Calculated properties

compound & symmetry & system & method & remark & result \\
\hline
Ba2SrThSe7 & Imm2 & - & r²SCAN + spin-orbit coupling & - & valence spin splitting 72 meV; conduction spin splitting 0.00 meV; conduction spin splitting coefficient α 0.08 eV Å \\
YbLu2Po4 & P2/m & - & r²SCAN+rVV10 & - & electrons per atom (filled shells, Lu 4f) 14; band centre from the Fermi level (filled shells, Lu 4f) -6.19 eV; electrons per atom (filled shells, Po 6p) 4.5; band centre from the Fermi level (filled shells, Po 6p) -3.05 eV \\
Gd2Co12P7 & P-6 & 155Gd Mössbauer parameters & DFT-r2SCAN & - & mean isomer shift against a source in SmPd3 0.52 mm/s \\
MgRhTe & F-43m & - & DFT-r2SCAN & - & formation energy -0.60 eV/atom \\
SrLaAuTe2S & Cmcm & - & r²SCAN+rVV10 & - & quadrupole coupling size (S) 13.7 MHz; highest NQR line (S) 7.62 MHz \\
Mn3B2 & P4/mbm & - & DFT-r2SCAN & - & colour CIELAB (L*) 82; colour CIELAB (a*) 1; colour CIELAB (b*) 8; colour CIELAB (C*) 8 \\
Rb2GdTmS4 & P-3m1 & - & r²SCAN+rVV10 shifted to the HSE06 gap & - & refractive index at long wavelengths 2.16; electronic permittivity 4.68; refractive index at 589 nm 2.26; birefringence at long wavelengths 0.085; birefringence at 589 nm 0.108; Abbe number 15 \\
CsGdO2 & P63/mmc & - & DFT-r2SCAN & - & electrons per atom (filled shells, Cs 5p) 5.9; band centre from the valence band top (filled shells, Cs 5p) -7.99 eV; electrons per atom (filled shells, Gd 5d) 1.2; band centre from the valence band top (filled shells, Gd 5d) -1.70 eV; electrons per atom (filled shells, Gd 4f) 7.1; band centre from the valence band top (filled shells, Gd 4f) -2.17 eV \\
Rb2KVF6 & C2/m & - & DFT-HSE06 & - & sizes of the largest moments within atomic spheres (V) 1.55 μB \\
Cs3Ag2I7 & I4/mmm & - & r²SCAN+rVV10 & - & bulk modulus 20 GPa \\
BaSr2Ga & I4/mmm & - & DFT-r2SCAN & metallic, and in good metals electrons carry most of the heat & bulk over shear modulus 1.51; longitudinal sound speed 2.95 km/s; transverse sound speed 1.75 km/s; mean sound speed 1.94 km/s; Debye temperature 163 K; minimum lattice thermal conductivity 0.29 W/(m K) \\
Cs2NaCaCl5 & Cmc2_1 & - & r²SCAN+rVV10 & - & nearest neighbours (Na–Cl) 2.59 Å; nearest neighbours (Ca–Cl) 2.74 Å; nearest neighbours (Cs–Cl) 3.29 Å \\
HfMnRuRh & F-43m & - & DFT-r2SCAN & - & volume 15.5 Å³/atom \\
Fr2AlTe3O12 & R-3m & - & DFT-HSE06 & - & theoretical least direct gap 0.51 eV \\
Sc2PtSn & P21/m & - & DFT-r2SCAN & - & mean Bader charge (Sc) 1.59 e; mean Bader charge (Pt) -2.16 e; mean Bader charge (Sn) -1.01 e \\
Ca2Ru2As2N & C2/m & - & DFT-r2SCAN & - & formation energy -0.80 eV/atom \\
NbS4 & C2/c & - & r²SCAN+rVV10 & - & electrons per atom (filled shells, Nb 4d) 4.1; electrons per atom (filled shells, S 3p) 4.2; band centre from the valence band top (filled shells, S 3p) -4.25 eV \\
Cs2RbFe(CN)6 & P2_1/c & - & DFT-r2SCAN & - & Curie temperature 0.21 K; mean field temperature 0.31 K; Curie Weiss temperature 0.31 K; magnon bandwidth 0.25 meV \\
BaPtZn2 & Cmcm & - & DFT-r2SCAN & - & interband ε2 (3 eV) 7.6; interband ε2 (5 eV) 3.7 \\
Ba2ZnSi2S7 & C2/c & - & r²SCAN+rVV10 & - & bulk modulus 44 GPa \\
CuIn3P2Te2 & P-4m2 & - & r²SCAN+rVV10 & - & bulk over shear modulus 2.26; longitudinal sound speed 4.21 km/s; transverse sound speed 2.22 km/s; mean sound speed 2.48 km/s; Debye temperature 244 K; minimum lattice thermal conductivity 0.53 W/(m K) \\
Zr2BrCl5 & Amm2 & - & DFT-HSE06 & - & theoretical least direct gap 1.18 eV; theoretical band gap with spin-orbit coupling 1.10 eV \\
Sr2Pa(SH)S4 & Cmc21 & - & DFT-r2SCAN & - & shear modulus 22.5 GPa; Young's modulus 56.7 GPa; Poisson ratio 0.26; density 4.41 g/cm³; hydrostatic bulk modulus 38.7 GPa; universal anisotropy index 0.43 \\
Ca2RhSi2 & C2/m & - & DFT-r2SCAN & - & electrons per atom (filled shells, Rh 4d) 8.5; band centre from the Fermi level (filled shells, Rh 4d) -2.90 eV; electrons per atom (filled shells, Si 3p) 3.4; band centre from the Fermi level (filled shells, Si 3p) -2.53 eV \\